{"compound": "SrScP", "system": "(100) film, film thickness ~10 Å, plane indexed on the ordered lattice, Sn replacing the outermost Sc atoms", "method": "optB88-vdW", "work function Φ [eV]": 3.43}
{"compound": "orthorhombic Nb5Ru6Pt", "space_group": "Immm", "system": "(001) face, t_film = 6.3 Å", "method": "r²SCAN", "work function Φ [eV]": 4.71}
{"compound": "hexagonal YAu2In", "space_group": "P6_3/mmc", "system": "(11-20) face, t_film = 9.4 Å", "method": "SOGGA", "work function Φ [eV]": 4.06}
{"compound": "cubic Nb2VMo", "space_group": "F-43m", "system": "(110) face, t_film = 6.7 Å", "method": "GGA-PBEsol", "work function Φ [eV]": 4.69}
{"compound": "tetragonal Ag7Cu3", "space_group": "P4/mmm", "system": "(110) face, t_film = 8.1 Å", "method": "r²SCAN+rVV10", "work function Φ [eV]": 4.31}
{"compound": "tetragonal Y4AgZn", "space_group": "P4/mmm", "system": "(110) face, t_film = 10.0 Å", "method": "GGA-PBEsol", "work function Φ [eV]": 3.13}
{"compound": "AgCuAl3", "space_group": "I4mm", "system": "(110) surface, 7.9 Å film", "method": "mBEEF", "work function Φ [eV]": 4.53}
{"compound": "tetragonal Mo3Cr", "space_group": "P4/mmm", "system": "(110) face, t_film = 4.3 Å", "method": "r²SCAN", "work function Φ [eV]": 4.50}
{"compound": "monoclinic Ba2SrAl2As4", "space_group": "C2/m", "system": "(010) face, t_film = 8.3 Å", "method": "GAM", "work function Φ [eV]": 3.24}
{"compound": "MgTi2Ir2", "system": "(101) film, about 11 Å thick (on the ordered crystal's own axes)", "method": "DFT-LDA", "work function Φ [eV]": 4.05}
{"compound": "tetragonal LuCu2Si2", "space_group": "I4/mmm", "system": "(100) face, t_film = 5.8 Å", "method": "rev-vdW-DF2", "work function Φ [eV]": 4.48}
{"compound": "rhombohedral NiTe", "space_group": "R3m", "system": "(11-20) face, t_film = 10.3 Å", "method": "HSE", "work function Φ [eV]": 4.98}
{"compound": "orthorhombic V11Ir", "space_group": "Immm", "system": "(001) face, t_film = 18.7 Å", "method": "HSE", "work function Φ [eV]": 4.95}
{"compound": "Ag2BrCl3", "space_group": "Pm", "system": "sheet, 2 layers", "method": "r²SCAN+D3(BJ)", "remark": "doubtful", "work function Φ [eV]": 7.01}
{"compound": "tetragonal FeCoZn", "space_group": "I4mm", "system": "(100) face, t_film = 11.4 Å", "method": "r²SCAN", "work function Φ [eV]": 3.90}
{"compound": "monoclinic W2P3", "space_group": "C2/m", "system": "(001) face, t_film = 7.6 Å", "method": "EV93", "work function Φ [eV]": 4.23}
{"compound": "Zr4FeGa", "space_group": "P4/mcc", "system": "(110) surface, 9.1 Å film", "method": "HSE", "work function Φ [eV]": 3.06}
{"compound": "tetragonal ZrTiPdIn", "space_group": "P4mm", "system": "(110) face, t_film = 6.4 Å", "method": "MGGAC", "work function Φ [eV]": 4.17}
{"compound": "rhombohedral Sc4Pd2Ag", "space_group": "R-3m", "system": "(0001) face, t_film = 7.4 Å", "method": "r²SCAN", "work function Φ [eV]": 2.76}
{"compound": "monoclinic LaPd2Sn2", "space_group": "C2/m", "system": "(100) face, t_film = 8.4 Å", "method": "vdW-DF-C09", "work function Φ [eV]": 3.88}
{"compound": "monoclinic Sn6SSe5", "space_group": "C2/m", "system": "(010) face, t_film = 18.9 Å", "method": "HSE", "work function Φ [eV]": 4.24}
{"compound": "LaIrAl2", "space_group": "R3m", "system": "(11-20) surface, 4.4 Å film", "method": "HSE", "work function Φ [eV]": 2.90}
{"compound": "MoIr2", "system": "(001) film, ~11 Å thick ({0001} of the parent hexagonal lattice)", "method": "r²SCAN", "work function Φ [eV]": 5.03}
{"compound": "orthorhombic Mg8Ag2In", "space_group": "Imm2", "system": "(010) face, t_film = 21.3 Å", "method": "r²SCAN+D3(BJ)", "remark": "doubtful", "work function Φ [eV]": 3.79}
{"compound": "tetragonal FePt4", "space_group": "I4/m", "system": "(110) face, t_film = 13.0 Å", "method": "r²SCAN", "work function Φ [eV]": 5.14}
{"compound": "rhombohedral Zr4CuC2N", "space_group": "R-3m", "system": "(11-20) face, t_film = 8.2 Å", "method": "SOGGA", "work function Φ [eV]": 3.05}
{"compound": "Ta3VW4", "space_group": "P4/mmm", "system": "(110) surface, 6.7 Å film", "method": "HSE", "work function Φ [eV]": 4.92}
{"compound": "tetragonal ordered In0.5Al0.5S", "space_group": "I4/mcm", "system": "(100) face, t_film = 7.8 Å", "method": "GGA-PBEsol", "work function Φ [eV]": 5.07}
{"compound": "orthorhombic Ta3W2Mo3", "space_group": "Immm", "system": "(010) face, t_film = 11.2 Å", "method": "TASK", "work function Φ [eV]": 4.41}
{"compound": "YPd2Sb", "space_group": "P63/mmc", "system": "(11-20) surface, 11.3 Å film", "method": "GGA-PBEsol", "work function Φ [eV]": 4.14}
{"compound": "orthorhombic Zr2ZnAl", "space_group": "Amm2", "system": "(010) face, t_film = 6.7 Å", "method": "r²SCAN+rVV10+SOC", "work function Φ [eV]": 3.44}
{"compound": "tetragonal Cu8In", "space_group": "I4/mmm", "system": "(100) face, t_film = 3.9 Å", "method": "HSE", "remark": "doubtful", "work function Φ [eV]": 4.15}